First-principles data

crystal; functional; remark; ΔE of reaction with adsorbates at infinite separation [eV]
formation of NH₂* and adsorbed atomic carbon from CNH₂* on Al-terminated gamma-TiAl(110); optB88-vdW//rev-vdW-DF2; not checked against measurements; -0.81